* tetragonal Se5TaV [I4mm]: PET-MAD-S 1.6 (machine-learned potential) (remark: without LO-TO splitting) highest zone-center phonon frequency 284 cm-1
* fluorite-type PtSn2, -0.8% biaxial strain in the (001) plane: PBE (remark: without LO-TO splitting) highest zone-center phonon frequency 139 cm-1
* trigonal Al3AsBi2 [P3m1]: PET-OMat-S (machine-learned potential) (remark: without LO-TO splitting) highest zone-center phonon frequency 333 cm-1
* tetragonal C5Ta3Ti2 [I4/mmm]: PET-MAD-S 1.6 (machine-learned potential) (remark: without LO-TO splitting) highest zone-center phonon frequency 641 cm-1
* trigonal ordered Sn0.2Si0.8C [P3m1], -1.2% biaxial strain in the (0001) plane: GFN1-xTB (tight binding) (remark: without LO-TO splitting) highest zone-center phonon frequency 877 cm-1
* B2 RuTa [Pm-3m]: PBE (remark: without LO-TO splitting) highest zone-center phonon frequency 136 cm-1
* orthorhombic ordered Sc0.5Al0.5N [Pna21], -0.75% biaxial strain in the (100) plane: PBEsol (remark: without LO-TO splitting) highest zone-center phonon frequency 739 cm-1
* trigonal Se [P3121], at 1.5 GPa: SevenNet-l3i5+D3(BJ) (machine-learned potential) (remark: without LO-TO splitting) highest zone-center phonon frequency 221 cm-1; vs experiment: Se (trigonal selenium, P3121) at ambient pressure: highest zone-centre phonon 237 cm⁻¹ (single crystal, A1, Raman)